DFT results

thermal Rh ALD on Rh(111) using a CpRh(CO)2/O2/NH3 pulse sequence, doses: 10 Pa for 2 s then 100 Pa for 10 s then 100 Pa for 10 s, with 5 s purges by a mean-field microkinetic model on rev-vdW-DF2 (worse than guessing on published processes) (remark: this model missed its lab check; the model has no sink for the precursor's carbon, so any that stays limits growth; the precursor may go on decomposing, so the real window may end far lower; the film may be impure) -> T_min of the ALD window (scan range 50–400 °C) 150 °C